Calculated properties

A sulfur atom occupying a selenium lattice site (S_Se) (3-fold site) in a sheet of Bi2Se2Te (with 7.14% sulfur) was studied in r2SCAN+D4 (remark: doubtful), where its electron affinity equals 4.42 eV. Within GGA-PBEsol, a neutral I vacancy (next to 2 Mg and 1 V) in a sheet of MgVI4 (36-atom cell) is found to have an electron affinity of 3.42 eV. Within r²SCAN, the (11-20) face of HgCaBr2 (space group R-3m) (film thickness 6.2 Å) is found to have an electron affinity of 2.01 eV. Within r2SCAN+rVV10, the (110) face of CrNaCs2F6 (space group Fm-3m) (film thickness 12.2 Å) is found to have an electron affinity of 2.28 eV. A film, in (10-11) orientation, of ZrGe2O6 (≈12-Å-thick layer with the outermost O substituted by Se, indices in the ordered crystal's lattice basis) was studied in HSEsol+SOC, where its electron affinity equals 3.40 eV. Within GGA-PBEsol, the (100) face of Cd3BeS4 (space group I-42m) (film thickness 14.0 Å) is found to have an electron affinity of 5.40 eV. A two-dimensional structure of AlInS3 (space group Cmc2_1) (3 ML) was studied in rVV10, where its electron affinity equals 5.19 eV. Within HSE12s+SOC, the (110) face of TiWO4 (space group Pmc2_1) (film thickness 3.6 Å) (remark: doubtful: this k-mesh is coarse for a metal) is found to have an electron affinity of 4.04 eV. Within r2SCAN+D3(BJ), a two-dimensional structure of InGeTe3 (space group P-31m) (2 ML) is found to have an electron affinity of 4.39 eV. Within rev-vdW-DF2, a two-dimensional structure of At2Br (space group C2) (3 ML) is found to have an electron affinity of 5.20 eV. A sheet of CdSbO2F (space group P21/m) (2 layers) was studied in TASK, where its electron affinity equals 2.83 eV. The (110) face of Cs3BAs2 (space group C2/c) (film thickness 13.5 Å) was studied in r²SCAN, where its electron affinity equals 0.94 eV. A two-dimensional structure of RhTeCl (space group C2/m) (1-layer slab) was studied in DFT-LDA, where its electron affinity equals 4.63 eV. A two-dimensional structure of NbMoVS6 (space group Cm) (1-layer slab) was studied in optB88-vdW, where its electron affinity equals 6.05 eV. The (110) face of In2GeS (space group I-42d) (film thickness 4.2 Å) was studied in HSE, where its electron affinity equals 3.42 eV. Within r²SCAN, the (11-20) face of Ga5P2Sb3 (space group R3m) (film thickness 8.3 Å) is found to have an electron affinity of 3.98 eV.